crystal & system & method & remark & result \\
\hline
a-InGaZnO4 obtained at a quenching rate of 3 K ps⁻¹ & O atom (bonded to 1 Ga and 3 Zn; 2.92 Å from the defect) at interstitial H (charge +1; as a hydroxyl; nearest metals Ga at 2.5 Å, Zn at 2.7 Å, Zn at 2.7 Å, In at 2.8 Å and Zn at 2.8 Å) & LAK on r2SCAN geometries & such values missed their lab check; a learned potential made the glass & ¹⁷O quadrupole coupling constant (C_Q) 2.49 MHz \\
amorphous In-Ga oxide (In:Ga = 1:5) & O atom (bonded to 3 Ga; 1.59 Å from the defect) at an O vacancy (charge +2; the missing O was bonded to 3 Ga; nearest metals Ga at 2.0 Å, Ga at 2.1 Å, Ga at 2.5 Å, In at 3.0 Å and Ga at 3.3 Å) & HSE06 on r2SCAN geometries & such values missed their lab check; a learned potential made the glass & ¹⁷O quadrupole coupling constant (C_Q) 6.51 MHz \\
amorphous In-Ga-Zn oxide (In:Ga:Zn = 2:2:1) & O atom (bonded to 1 In, 2 Ga and 1 Zn; 2.84 Å from the defect) at interstitial H (charge +1; as a hydroxyl; nearest metals Zn at 2.4 Å, In at 2.4 Å, Zn at 2.6 Å, Ga at 2.7 Å and Zn at 2.9 Å) & HSE06 on r2SCAN geometries & such values missed their lab check; a learned potential made the glass & ¹⁷O quadrupole coupling constant (C_Q) 2.96 MHz \\
amorphous 10:1:1 indium-gallium-zinc oxide & O atom (of a hydroxyl; neighbours In at 2.16 Å (which has 6 O), In at 2.16 Å (6 O), Zn at 2.39 Å (5 O); H at 0.985 Å; 0.98 Å from the defect) at interstitial H (charge +1; as a hydroxyl; nearest metals Zn at 2.2 Å, In at 2.5 Å, In at 2.6 Å, In at 2.7 Å and In at 2.9 Å) & r2SCAN & such values missed their lab check; a learned potential made the glass & ¹⁷O quadrupole coupling constant (C_Q) -4.72 MHz; electric-field-gradient (EFG) asymmetry η 0.05 \\